Computed values

1. tetragonal ordered MnGa0.5Al0.5 in P4/mmm, tetragonal: r2SCAN meta-GGA Mn-site Vzz 5.18 ×10²¹ V/m², manganese electric field gradient (EFG) asymmetry parameter 0.28, unsigned quadrupole coupling constant (QCC) of Mn 41.3 MHz, highest pure quadrupole resonance frequency of manganese 12.2 MHz, Ga-site Vzz -2.22 ×10²¹ V/m², gallium electric field gradient (EFG) asymmetry parameter 0.00
2. monoclinic Ag4Te3Se2 in C2/m, monoclinic: r2SCAN+rVV10 Se-site Vzz 29.9 ×10²¹ V/m², selenium electric field gradient (EFG) asymmetry parameter 0.04
3. C15 CaNi2 in Fd-3m, cubic: r2SCAN meta-GGA Ca-site Vzz 0.00 ×10²¹ V/m², Ni-site Vzz -2.06 ×10²¹ V/m², nickel electric field gradient (EFG) asymmetry parameter 0.00, unsigned quadrupole coupling constant (QCC) of Ni 8.08 MHz, highest pure quadrupole resonance frequency of nickel 4.04 MHz
4. rhombohedral CaMnSe2 in R-3m, rhombohedral: r2SCAN meta-GGA Ca-site Vzz -0.24 ×10²¹ V/m², calcium electric field gradient (EFG) asymmetry parameter 0.09, unsigned quadrupole coupling constant (QCC) of Ca 0.232 MHz, highest pure quadrupole resonance frequency of calcium 0.050 MHz, Mn-site Vzz 0.50 ×10²¹ V/m², manganese electric field gradient (EFG) asymmetry parameter 0.04
5. tetragonal NiGaS2 in P-4m2, tetragonal: r2SCAN meta-GGA Ni-site Vzz 5.23 ×10²¹ V/m², nickel electric field gradient (EFG) asymmetry parameter 0.12, unsigned quadrupole coupling constant (QCC) of Ni 20.5 MHz, highest pure quadrupole resonance frequency of nickel 10.3 MHz, Ga-site Vzz -0.75 ×10²¹ V/m², gallium electric field gradient (EFG) asymmetry parameter 0.04
6. Mg14ZnIn in P4/mmm: r2SCAN meta-GGA Zn-site Vzz 0.83 ×10²¹ V/m², zinc electric field gradient (EFG) asymmetry parameter 0.00, unsigned quadrupole coupling constant (QCC) of Zn 2.45 MHz, highest pure quadrupole resonance frequency of zinc 0.735 MHz, In-site Vzz 2.61 ×10²¹ V/m², indium electric field gradient (EFG) asymmetry parameter 0.00
7. triclinic Cu3Ag in P-1, triclinic: r2SCAN meta-GGA Ag-site Vzz -0.45 ×10²¹ V/m², silver electric field gradient (EFG) asymmetry parameter 0.50
8. orthorhombic TiV3W4 in Pmmm, orthorhombic: r2SCAN meta-GGA Ti-site Vzz 0.60 ×10²¹ V/m², titanium electric field gradient (EFG) asymmetry parameter 0.05, unsigned quadrupole coupling constant (QCC) of Ti 3.58 MHz, highest pure quadrupole resonance frequency of titanium 0.767 MHz
9. trigonal KTlTiF6 in P312, trigonal: r2SCAN meta-GGA Ti-site Vzz 0.77 ×10²¹ V/m², titanium electric field gradient (EFG) asymmetry parameter 0.00, unsigned quadrupole coupling constant (QCC) of Ti 4.63 MHz, highest pure quadrupole resonance frequency of titanium 0.992 MHz, F-site Vzz 4.98 ×10²¹ V/m², fluorine electric field gradient (EFG) asymmetry parameter 0.24
10. cubic Co2GeS4 in Fd-3m, cubic: r2SCAN meta-GGA Co-site Vzz -1.15 ×10²¹ V/m², cobalt electric field gradient (EFG) asymmetry parameter 0.00, unsigned quadrupole coupling constant (QCC) of Co 11.7 MHz, highest pure quadrupole resonance frequency of cobalt 2.50 MHz, Ge-site Vzz 0.00 ×10²¹ V/m², S-site Vzz 12.3 ×10²¹ V/m²
11. Cs4PbO4 in P21/c: r2SCAN+rVV10 Pb-site Vzz 5.07 ×10²¹ V/m², lead electric field gradient (EFG) asymmetry parameter 0.88
12. triclinic C28H24N2S2 in P-1, triclinic: r2SCAN+rVV10 N-site Vzz -9.97 ×10²¹ V/m², nitrogen electric field gradient (EFG) asymmetry parameter 0.12, unsigned quadrupole coupling constant (QCC) of N 4.93 MHz, highest pure quadrupole resonance frequency of nitrogen 3.84 MHz, S-site Vzz -23.2 ×10²¹ V/m², sulfur electric field gradient (EFG) asymmetry parameter 0.80